Computed values

Q: What does r²SCAN+rVV10 give for RbNa3Ga4Se6 (C2/m)?
A: The electron band mass is 0.24 m_0.

Q: What does r²SCAN+rVV10 give for monoclinic C10H18O4 (P21/c)?
A: The electron band mass is 6.60 m_0.

Task: estimate the r2SCAN result for Li3Ca2PaS6 (C2/m).
Answer: electron band mass 29.00 m_0

Task: estimate the r²SCAN+rVV10 result for orthorhombic Cs4Ru2OCl10 (Pbca).
Answer: electron band mass 37.00 m_0

Task: estimate the r²SCAN+rVV10 result for rhombohedral Tl4Sm3DyS8 (R-3m).
Answer: electron band mass 1.10 m_0

Task: estimate the r²SCAN+U result for monoclinic Tl2CuUBr8 (P2/m).
Answer: electron band mass 2.20 m_0

Task: estimate the r²SCAN+rVV10 result for orthorhombic Ba2OS (Pnma).
Answer: electron band mass 0.57 m_0

Task: estimate the r²SCAN+U+rVV10 result for Rb3V2Cl9 (P63/mmc).
Answer: electron band mass 2.20 m_0

Q: What does r2SCAN give for orthorhombic K5TcO4Cl2 (Amm2)?
A: The electron band mass is 4.00 m_0.

Task: estimate the r²SCAN+rVV10 result for tetragonal Sr4PbCl10 (I4/m).
Answer: electron band mass 1.80 m_0

Q: What does r2SCAN give for 6H-rubidium magnesium hydride?
A: The electron band mass is 0.41 m_0.

Task: estimate the r²SCAN+rVV10 result for rhombohedral CdClF (R-3m).
Answer: electron band mass 0.41 m_0

Task: estimate the r2SCAN result for rhombohedral Tl2MnTe3O12 (R-3m).
Answer: electron band mass 1.10 m_0

Q: What does r²SCAN+rVV10 give for monoclinic CsI4 (P21/c)?
A: The electron band mass is 11.00 m_0.

Task: estimate the r²SCAN+rVV10 result for C15H15N3O5Zn (P-1).
Answer: electron band mass 31.00 m_0

Task: estimate the r²SCAN+U result for monoclinic CrTi2F9 (C2).
Answer: electron band mass 2.10 m_0

Task: estimate the r²SCAN+rVV10 result for tetragonal CsRbGeI4 (I4mm).
Answer: electron band mass 0.19 m_0

Q: What does HSE06 + SOC give for monoclinic Bi3InSn2Se8 (C2/m)?
A: The electron band mass is 0.16 m_0.

Task: estimate the r2SCAN result for monoclinic Sr2CeNpN4 (P2/m).
Answer: electron band mass 1.10 m_0

Task: estimate the r2SCAN result for SrCrPa2O8 (Cmmm).
Answer: electron band mass 7.10 m_0

Q: What does r²SCAN+rVV10 give for tetragonal CsTl(SeH)2 (I4/m)?
A: The electron band mass is 0.30 m_0.

Task: estimate the r²SCAN+rVV10 result for monoclinic ThIBr3 (C2/m).
Answer: electron band mass 3.30 m_0

Task: estimate the r²SCAN+U result for orthorhombic BaY2CoO5 (Pnma).
Answer: electron band mass 2.60 m_0

Q: What does r2SCAN give for LiTlTc2O8 (C2/m)?
A: The electron band mass is 1.90 m_0.

Task: estimate the r²SCAN+rVV10 result for orthorhombic CsLiUSe3 (Cmcm).
Answer: electron band mass 7.50 m_0

Task: estimate the r2SCAN result for orthorhombic RaAg2SiS4 (I222).
Answer: electron band mass 0.29 m_0

Task: estimate the r2SCAN result for rhombohedral K3Sc3SnS8 (R-3m).
Answer: electron band mass 0.37 m_0

Q: What does r²SCAN+rVV10 give for monoclinic C12H12N6O2 (P21/c)?
A: The electron band mass is 3.10 m_0.

Task: estimate the r²SCAN+rVV10 result for NaGaTeS (I212121).
Answer: electron band mass 0.27 m_0

Task: estimate the r²SCAN+rVV10 result for triclinic C14H24N2O16S2 (P-1).
Answer: electron band mass 36.00 m_0

Q: What does r2SCAN give for CaMgSe2 (R3m)?
A: The electron band mass is 0.89 m_0.

Q: What does r2SCAN give for Hf2FePdSb2 (I-42d)?
A: The electron band mass is 1.10 m_0.